{"compound": "Ba2TiSnO6", "space_group": "Fm-3m", "system": "neutral Ti interstitial, 40-atom cell", "method": "DFT (r2SCAN)", "largest shift of a host atom [Å]": 0.923}
{"compound": "WCr2", "system": "thin (001)-oriented layer, ca. 13 Å thick, outermost chromium exchanged for vanadium", "method": "DFT (PBEsol)", "density of states within about 0.2 eV of the Fermi level [states/eV per atom]": 0.857, "spin polarisation near the Fermi level [%]": 11.61, "largest spin moment on one atom [μB]": 1.211}
{"compound": "Sr3Au2Sn4", "space_group": "C2/m", "method": "hybrid DFT (HSE06)", "calculated band gap [eV]": 0.0}
{"compound": "orthorhombic ZrSnS4", "space_group": "Imma", "system": "(110) surface plane, 5.1 Å thick film", "method": "optB88-vdW", "electron affinity [eV]": 5.1}
{"compound": "La2Pt6Zn", "space_group": "P-3m1", "method": "PET-OMAD-S (machine-learned potential)", "shear modulus (Hill average) [GPa]": 36.95, "Young's modulus (Hill average) [GPa]": 102.3, "elastic constant C11 [GPa]": 239.6, "elastic constant C12 [GPa]": 107.2, "elastic constant C13 [GPa]": 109.8, "elastic constant C33 [GPa]": 196.3}
{"compound": "MgYScAl", "space_group": "F-43m", "system": "(110) surface, 10.0 Å film", "method": "DFT (LDA)", "density of states within about 0.2 eV of the Fermi level [states/eV per atom]": 1.015}
{"compound": "monoclinic TeAsI", "space_group": "C2/m", "system": "neutral Li interstitial (Li_{i}), relative to the pure elements, supercell of 36 atoms", "method": "r²SCAN+D3(BJ)-ATM", "remark": "doubtful: it includes the strain energy of another functional's geometry", "formation energy [eV]": -1.3}
{"compound": "MnPt2O6", "space_group": "P-31m", "method": "rev-vdW-DF2", "bulk modulus [GPa]": 75}
{"compound": "CdZnS2", "space_group": "Pna21", "system": "(010) surface, 11.9 Å film", "method": "HISS", "remark": "doubtful: it includes the strain energy of another functional's geometry", "surface energy [J/m2]": 0.4}
{"compound": "orthorhombic Hf2Ga2Al", "space_group": "Fdd2", "system": "neutral Ga antisite on the Al site (Ga_{Al}), supercell size: 30 atoms", "method": "DFT (r2SCAN)", "density of states within about 0.4 eV of the Fermi level [states/eV per atom]": 0.450}
{"compound": "tetragonal Ba2Sr2P2O", "space_group": "I4/mmm", "method": "DFT (PBEsol)", "calculated band gap [eV]": 0.5}
{"compound": "monoclinic MgAgF4", "space_group": "P2_1/c", "method": "DFT (LDA)", "density of states within about 0.4 eV of the Fermi level [states/eV per atom]": 0.398}
{"compound": "tetragonal Mg4Y5Zn", "space_group": "P4/mmm", "method": "HSE12", "density of states within about 0.2 eV of the Fermi level [states/eV per atom]": 0.718}
{"compound": "tetragonal ZrPd5As", "space_group": "P4/mmm", "system": "neutral As vacancy (V_{As}), relative to the pure elements, supercell of 28 atoms", "method": "DFT (PBEsol)", "formation energy [eV]": 1.4}
{"compound": "trigonal BaCu2Se2", "space_group": "P-3m1", "system": "(11-20) surface plane, 8.3 Å thick film", "method": "MS-B86bl", "remark": "doubtful: it includes the strain energy of another functional's geometry", "surface energy [J/m2]": 0.1}
{"compound": "Pd2Au2Bi", "system": "thin (100)-oriented layer, roughly 14 angstroms thick, using the ordered phase's crystallographic axes, outermost gold atoms replaced by silver", "method": "WC", "work function [eV]": 4.4}
{"compound": "wolframite-type InVO4", "system": "P at the O position (P_{O}) (2-fold site), doped with 12.5% phosphorus", "method": "LDA+U", "calculated gap between filled and empty levels [eV]": 0.709}
{"compound": "orthorhombic IrPTe", "space_group": "Pca2_1", "method": "hybrid DFT (HSE06)", "calculated widest gap near the Fermi level [eV]": 1.388, "calculated gap between filled and empty levels [eV]": 1.388}
{"compound": "hexagonal ScZn2", "space_group": "P6_3/mmc", "method": "DFT (LDA)", "density of states within about 0.4 eV of the Fermi level [states/eV per atom]": 0.889}
{"compound": "orthorhombic Ba2Ag4Sn3Ge", "space_group": "Amm2", "method": "DFT (r2SCAN)", "transverse speed of sound in a polycrystal [km/s]": 1.981, "elastic Debye temperature [K]": 221.9}
{"compound": "orthorhombic Ti2Pd3", "space_group": "Cmcm", "system": "(010) surface plane, 4.7 Å thick film", "method": "optPBE-vdW", "work function [eV]": 4.5}
{"compound": "FePdNi4", "space_group": "C2/m", "system": "(100) surface, 15.1 Å film", "method": "DFT (r2SCAN)", "magnetic moment [μB/atom]": 1.1}
{"compound": "cubic NaLi2Sb", "space_group": "Fm-3m", "system": "neutral Li antisite on the Sb site (Li_{Sb}), supercell size: 32 atoms", "method": "PBEsol+D3(BJ)", "remark": "doubtful: the moment doesn't fit the electron count, so bands are partly filled on this k-mesh", "net spin moment of the cell [μB]": 0.839, "largest spin moment on one atom [μB]": 0.190}
{"compound": "BaTa2O6", "space_group": "P4/mmm", "system": "neutral O vacancy (6-fold site), 36-atom cell", "method": "DFT (r2SCAN)", "remark": "doubtful: the moment doesn't fit the electron count, so bands are partly filled on this k-mesh", "net spin moment of the cell [μB]": 1.511, "largest spin moment on one atom [μB]": 0.054}
{"compound": "hexagonal Ca5MgSe6", "space_group": "P-62m", "method": "PET-MAD-S 1.6 (machine-learned potential)", "volume [Å³/atom]": 31}
{"compound": "bixbyite Sc2O3", "system": "Lu at the Sc position (Lu_{Sc}) (site 1 of 2), 1 out of 16", "method": "SevenNet-0 (machine-learned potential)", "substitution energy [eV]": -0.2}
{"compound": "Ti4RuAlN2", "space_group": "P-6m2", "system": "(11-20) surface, 4.4 Å film", "method": "DFT (r2SCAN)", "work function [eV]": 3.7}
{"compound": "TiMoC", "system": "thin (110)-oriented layer, ca. 8 Å thick, outermost titanium exchanged for hafnium", "method": "hybrid DFT (HSE06)", "calculated band gap [eV]": 0.0}
{"compound": "cubic CdHg3S4", "space_group": "Pm-3m", "method": "DFT (PBEsol)", "density of states within about 0.4 eV of the Fermi level [states/eV per atom]": 0.325}
{"compound": "orthorhombic Pt2Cu3Zn3", "space_group": "Pmmm", "system": "neutral Cu vacancy (V_{Cu}) (next to 2 Cu, 4 Pt and 6 Zn), relative to the pure elements, supercell of 32 atoms", "method": "PET-OMat-S (machine-learned potential)", "formation energy [eV]": 0.8}
{"compound": "triclinic In6AlSb7", "space_group": "P1", "system": "neutral In vacancy (V_{In}) (site 4 of 6), supercell size: 28 atoms", "method": "DFT (PBEsol)", "mean outward shift of the defect site's first shell of neighbours [Å]": -0.504, "largest shift of a host atom [Å]": 0.640}
{"compound": "triclinic Lu4Hf3O12", "space_group": "P-1", "system": "(010) surface plane, 12.1 Å thick film", "method": "hybrid DFT (HSE06)", "mean distance to the nearest neighbour [Å]": 2.068, "distance between the film's outermost nuclei [Å]": 11.27, "shortest distance between two atoms [Å]": 1.912}